Within EAM (force field), Fe2CoNi in Pmmm is found to have a softest optical mode frequency at q = 0 (negative if unstable) of 84.21 cm^-1.
S_B in W2NiB2 in Immm (1 in 14) was studied in r2SCAN meta-GGA, where its electronic density of states near the Fermi level (within about 0.4 eV) equals 0.318 states/eV per atom.
Ba2Au5Ge3 in P-4m2 was studied in HSE06 hybrid DFT, where its electronic density of states near the Fermi level (within about 0.4 eV) equals 0.285 states/eV per atom.
Within r2SCAN meta-GGA, the (11-20) face of rubidium hexafluororuthenate(V) in R-3m (11.7 Å film) is found to have a largest single-site spin moment (m_max) of 1.836 Bohr magnetons.
Within GGA-PBEsol, Cd substituting for In (site 4 of 4) in In4Ga2N3As3 in P3m1 (1 in 16) is found to have a substitution energy of 0.16 eV.
elpasolite K2NaCuF6 was studied in GGA-PBEsol, where its calculated largest gap near EF equals 4.655 eV and its calculated highest occupied to lowest unoccupied eigenvalue gap equals 0.887 eV.
A sheet of Fe2Te in P-3m1 (1 layer) was studied in rVV10, where its cleavage energy Ecl equals 0.56 J m⁻².
Within DFT-LDA, a freestanding sheet of boron monoselenide in R-3m (2 layers) is found to have an electron affinity χ of 3.16 eV.
Within r2SCAN meta-GGA, V_Y^{0} in Y3Rh3In2 in P6_3/mcm (32-atom cell) is found to have a mean outward displacement of first-shell atoms from the defect site of -0.027 Å and a largest displacement of a host atom of 0.131 Å.
Within GGA-PBEsol, Ti substituting for Hf in MgHfBi in I4/mmm (1 in 10) is found to have a substitution energy of 0.09 eV.
gallium monoarsenide(100) surface in P4_2/mnm (17.3 Å film) was studied in r2SCAN meta-GGA, where its electron affinity χ equals 3.97 eV. Measurements on GaAs (F-43m) find an electron affinity of 4 eV (single crystal, (100) face, photoemission yield spectroscopy).
Within r2SCAN meta-GGA, Rb substituting for Ba in Ba2LaFeO6 in Fm-3m (1 in 8) (remark: not the ground state) is found to have a net spin magnetic moment per cell of 13 Bohr magnetons and a largest single-site spin moment (m_max) of 2.524 Bohr magnetons.